Computed values

Formula	Symmetry	Method	Mean atomic volume [Å³/atom]
Zr3Hf5Si8	C2, monoclinic	SevenNet-0 (machine-learned potential)	17.4